First-principles data

Q: What does HSE give for polar orthorhombic (Pca21) HfO2 with La on 12.5% of the cation sites, Ce on 6.25% of the cation sites and compensating vacancies on 3.12% of the O sites (stress-free, one quasi-random Hf26La4Ce2O62 cell) (remark: not checked against measurements; the polar phase is strongly distorted)?
A: The Hill bulk modulus, B$_H$ is 191 GPa and the G$_H$ is 89 GPa.